HfZrRh2Sb2 (P-4m2), (113) surface by r²SCAN -> surface energy 1.82 J/m2
ZnZr2WO8 (P-1), (210) surface by r²SCAN -> surface energy 0.89 J/m2
Ba₂AuO₄ (110) surface (I4/mmm) by r²SCAN -> surface energy 0.62 J/m2
lithium magnesium orthosilicate (101) surface (I-4) by r²SCAN (remark: may be polar) -> surface energy 1.38 J/m2